First-principles data

Q: What does r²SCAN+D3(BJ) give for GeO$_{4}$Zr [#31]?
A: The electron band mass is 0.43 m0.

Task: estimate the MS0 result for AlF$_{5}$Li$_{2}$ [#123].
Answer: electron band mass 0.71 m0